{"compound": "As1 O8 V1 Y2", "space_group": "I-4m2", "system": "(100) slab, t_film = 3.5 Å", "method": "EV93", "electron affinity [eV]": 2.8}